Computed values

[r2SCAN meta-GGA] rhombohedral B1 La1 N2 (space group R-3m), -1.5% isotropic strain within the (10-10) plane: strain energy = 4.934 meV/atom, mean in-plane stress σ∥ (positive = tensile) = -3.025 GPa